Simulation summary

At the r2SCAN level, a (101)-oriented surface of perovskite cupric selenite (top layer O, then 2 Se, 2 O and 2 O) shows a surface energy of 0.50 J/m2. According to r2SCAN, a dilute Cr solute in CaLaCo4B4 (P4/mmm) (remark: it replaces Co; with a chemical potential of -0.12 eV for the replaced atom) has a solution energy E$_{sol}$ (elemental solute reference) of 1.29 eV. According to r²SCAN with HSE06 band edges, the Nb$_{Ti}$ defect in HfTiO$_4$ (hafnium titanate) (I4$_1$/a) has a number of unpaired electrons (q = +1) of 0.00 and a number of unpaired electrons (q = 0) of 1. At the r2SCAN level, a (100)-oriented surface of La$_2$Ti$_2$SiO$_9$ (C2/m) (top layer O, then La, from the bulk band edges) shows a conduction band minimum below the vacuum level of 3.43 eV. At the r2SCAN level, a (10$\bar{2}$)-oriented surface of AgSnF$_5$ (C2/c) (top layer F, then AgSnF$_3$) shows an azimuthally averaged tensile surface stress of 0.4 N/m. At the r²SCAN with HSE06 band edges level, the O$_{Te}$ defect in Nb$_3$Sb$_2$Te$_5$ (I$\bar{4}$3m) (crystallographic site 12d, x/a = 0.25, y/b = 0.5, z/c = 0) shows an emission bandwidth at room temperature for electron capture by a center of charge +1 of 0.17 eV. According to r2SCAN, a (10$\bar{1}$2)-oriented surface of BaSr$_2$O$_3$ (P$\bar{3}$m1) (top layer BaSr$_2$O$_3$, then BaSr$_2$O$_3$, from the bulk band edges) has an ionization potential (IP) of 3.82 eV. At the r²SCAN+rVV10 level, a (101)-oriented surface of AgMg$_2$AlTe$_4$ (I$\bar{4}$2m) (top layer half a plane of Ag, then Te) shows an E$_{SS}$ − E$_V$ (filled surface states) of 0.33 eV and an azimuthally averaged tensile surface stress of 0.0 N/m. According to r²SCAN with HSE06 band edges, the O$_{S}$ defect in Th$_2$S$_5$ (Pbcn) (4c position, (x, y, z) = (0, 0.75, 0.25)) has a (2-/0) level relative to the valence band maximum of 2.26 eV, a (2-/0) level's depth below the conduction band minimum of 0.47 eV, a (4-/2-) level relative to the valence band maximum of 2.39 eV and a (4-/2-) level's depth below the conduction band minimum of 0.35 eV. According to r²SCAN+rVV10, a (01$\bar{1}$)-oriented surface of Pd(AsF$_6$)$_2$ (P$\bar{1}$) (top layer F, then F and F, from the bulk band edges) has a conduction band minimum below the vacuum level of 7.62 eV. According to r²SCAN+rVV10, rock-salt SrSe (Fm-3m) has a shortest Sr–Se bond length of 3.12 Å. At the r²SCAN+U level, a random substitutional alloy of CoPt$_{0.75}$Sn$_{0.25}$F$_6$ (R$\bar{3}$) shows a mixing enthalpy of 0.6 meV atom⁻¹, a regular-solution interaction parameter of 0.027 eV per shared site, a total spin moment per atom of 0.38 μB/atom, a density ρ of 5.76 g/cm^3 and a V/V$_{Vegard}$ − 1 of -0.2 %.